Simulation summary

According to rVV10, PbZr2GeS6Se2 (Cm, #8) (under 4.5 GPa) (remark: without LO-TO splitting) has a highest optical phonon frequency at Γ of 494 cm⁻¹. At the DFT (r2SCAN) level, AlCuRu2 (I4/mmm, #139) (at the lattice parameters of Pt2CuAl) (remark: without LO-TO splitting) shows a highest optical phonon frequency at Γ of 297 cm⁻¹.